Calculations on Sn2CsI6 (space group No. 227) with r²SCAN+rVV10 yield a computed band gap of 0.00 eV.

With HSE, we obtain for PdCs2Br4 (space group No. 12) a computed band gap of 2.89 eV.

With HSE, we obtain for Mo2TlF7 (space group No. 225) a computed band gap of 2.96 eV.

Calculations on HfBrCl (space group No. 11) with HSEsol yield a computed band gap of 1.15 eV.

Calculations on BiIrSe2S (space group Pnma) with HSE yield a computed band gap of 0.66 eV.

Calculations on K2MnO2 (space group Ibam) with HSE yield a computed band gap of 2.50 eV.

With r²SCAN+rVV10, we obtain for CrSbTe3 (space group No. 62) a computed band gap of 0.68 eV.

Calculations on KGe2N3 (space group Pbcn) with DD-r²SCANH with spin-orbit coupling yield a computed band gap of 4.01 eV.

Calculations on AuAgF4 (space group No. 140) with an optimally tuned hybrid with spin-orbit coupling yield a computed band gap of 4.50 eV.

With HSE, we obtain for PbCaBa (space group No. 62) a computed band gap of 0.60 eV.

With HSE, we obtain for CuBi2S2Cl3 (space group No. 12) a computed band gap of 1.53 eV.

With an optimally tuned hybrid, we obtain for K3AlF6 (space group Fm-3m) a computed band gap of 12.25 eV.

Calculations on AgYBaTe3 (space group No. 63) with HSE yield a computed band gap of 1.41 eV.

Calculations on V4HO5 (space group No. 13) with r²SCAN+U yield a computed band gap of 0.60 eV.

Calculations on MnK2Se4 (space group No. 122) with r²SCAN yield a computed band gap of 0.88 eV.

Calculations on BaPtCl6 (space group P-1) (no spin) with r²SCAN+rVV10 yield a computed band gap of 1.27 eV.